DFT results

Task: estimate the RPBE result for WSi (#129) (compare: mixture).
Answer: volume in RPBE 14.43 Å³ per atom and formation energy in RPBE -0.231 eV per atom

Task: estimate the RPBE result for Sc2Ni2In (#127) (compare: mixture).
Answer: volume in RPBE 17.84 Å³ per atom and formation energy in RPBE -0.504 eV per atom

Task: estimate the RPBE result for Cu3Nb2O8 (#2) (compare: mixture).
Answer: volume in RPBE 13.20 Å³ per atom, formation energy in RPBE -1.510 eV per atom and largest moment on an atom in RPBE 0.59 μB

Q: What does RPBE give for Zr6CoAl2 (#189) (compare: mixture)?
A: The volume in RPBE is 20.65 Å³ per atom, the formation energy in RPBE is -0.341 eV per atom and the largest moment on an atom in RPBE is 0.00 μB.

Task: estimate the RPBE result for Ti5Ge4 (#62) (compare: mixture).
Answer: volume in RPBE 16.60 Å³ per atom and formation energy in RPBE -0.652 eV per atom

Task: estimate the RPBE result for PrNb2Ir2 (I4/mmm) (compare: mixture) (remark: 4f levels left out).
Answer: volume in RPBE 21.61 Å³ per atom and formation energy in RPBE -0.558 eV per atom

Task: estimate the RPBE result for TiCu2 (#63) (compare: mixture).
Answer: volume in RPBE 13.94 Å³ per atom, formation energy in RPBE -0.111 eV per atom and largest moment on an atom in RPBE 0.49 μB

Q: What does RPBE give for Ag2CuSbTe4 (#121) (compare: mixture)?
A: The volume in RPBE is 33.56 Å³ per atom and the formation energy in RPBE is -0.061 eV per atom.